crystal & space group & theory & L* value & CIELAB a* & b* (CIELAB color) & C* \\
\hline
orthorhombic Cu8Au4Ge (copper gold germanide) & Pmm2, orthorhombic & r2SCAN & 86 & 1 & 7 & 7 \\
cubic Zr-Co-Al compound ZrCo4Al & F-43m, cubic & r2SCAN & 79 & 1 & 3 & 3 \\
orthorhombic Sc-Mg-Ga compound ScMgGa2 & Cmcm, orthorhombic & r2SCAN & 79 & 1 & -1 & 2 \\
Sr2Pd4ZnGa3 & P-4m2 & r2SCAN & 86 & -4 & 13 & 13 \\